First-principles data

methylated a-SiO₂ (SiOCH model) with 2.8 Si-CH₃ and 1.4 OH per nm², reaction O-H* + RuCpEt(CO)2 → O-Ru(C5H5)(CO)2* + C2H6 (RuCpEt(CO)2 = dicarbonyl(cyclopentadienyl)(ethyl)ruthenium) at a full inhibitor layer of acetic acid (bound by AcOH + OH* → C2H3O2* + H2O; 0.7 per nm²), 10 Pa gas pressure, 1.45 nm² cell
functional: transition-state theory on r²SCAN+rVV10
remark: not checked against measurements; one patch of a glass that a learned potential made; the slab may have a lower form; with estimated vibrations
log10 of the site-normalised net rate (s⁻¹) at 150 °C, parallel reactions not considered: -22.0
log10 of the site-normalised net rate (s⁻¹) at 250 °C, parallel reactions not considered: -18.0
log10 of the site-normalised net rate (s⁻¹) at 350 °C, parallel reactions not considered: -15.3

Ru(0001) (clean surface), reaction RuO4 → RuO3* + O* at a full inhibitor layer of 3-hexyne (bound by hexyne → C6H9* + ½ H2; 3.2 per nm²), 10 Pa gas pressure, 1.57 nm² cell
functional: transition-state theory on r²SCAN+rVV10
remark: not checked against measurements; from a constrained structure, not a true saddle; the adsorbed precursor is ionized, so this holds only at about one per cell; the top may be a constrained point on the way into the layer; with estimated vibrations
Arrhenius activation energy referenced to the adsorbed state at 250 °C: 0.05 eV
log10 of the forward prefactor in s⁻¹ at 250 °C, with the adsorbed state as the initial state: 11.7
decadic logarithm of the rate coefficient in s⁻¹ for reaction out of the adsorbed state at 250 °C: 11.1

bare wurtzite ZnO(10-10), ordered monolayer of the phosphonic acid C8H19O3P (R-PO(OH)2 → RPO3H* + H*, R = octyl, H* on a surface anion), 2.39 molecules per nm², 2 per cell
functional: r²SCAN+rVV10 on rev-vdW-DF2 geometries
remark: not checked against measurements; protons moved, so the layer isn't quite the equation's product
energy change per molecule on reaction of the gas with the uncoated surface (negative if energy is released): -4.03 eV

diamond cubic silicon, Fe interstitial defect neighboring a H interstitial defect, M_tot = 2 μ_B at q = +1, M_tot = 3 μ_B at q = 0, metastable state at q = 0
functional: DD-r²SCAN
remark: other motions may carry the capture; one vibration describes it poorly; the carrier changes its orbital on the way; from an extrapolated curve; such barriers missed their lab check, and real ones can be far lower
ΔEb for h⁺ capture (Marcus), initial charge state 0: 0.06 eV